DFT results

## LaIr2Al2(100) surface (space group P4/nmm), t_film = 6.4 Å
r²SCAN results
surface energy: 1.63 J/m²